Q: What does ωB97M-V/SMD//B3LYP-D4 with no outer waters give for [TaO(C3H7NO2)(OH)3(H2O)] in aqueous solution (distorted octahedral, singlet, ligand bound by 1 carboxyl O, protonated at amine N; ligand, in any protonation state: L-alaninate)?
A: The Ta–O(carboxy) WBI is 0.39, the Ta–oxo Wiberg bond index is 1.68, the minimum tantalum–hydroxide Wiberg bond index is 0.75, the largest Wiberg index between tantalum and any coordinated OH⁻ is 0.80 and the Ta–OH2 Wiberg bond index is 0.20.

Q: What does ωB97M-V/SMD//B3LYP-D4 with no outer waters give for [Ta(C2H3O2)(OH)4(H2O)] in aqueous solution (octahedral, singlet, ligand bound by 1 carboxyl O; ligand, in any protonation state: acetate)?
A: The Ta–O(carboxy) WBI is 0.50, the minimum tantalum–hydroxide Wiberg bond index is 0.87, the largest Wiberg index between tantalum and any coordinated OH⁻ is 0.94 and the Ta–OH2 Wiberg bond index is 0.31.